Computed values

Ba2FeMoSe6 in I4/m; LDA (remark: doubtful); spin polarisation of the electronic states near the Fermi level -65.08 %; largest on-site spin moment 2.349 μ_B
MgB2Br8 in P-3m1; PBE+D3(BJ); formation energy from the elements -0.75 eV/atom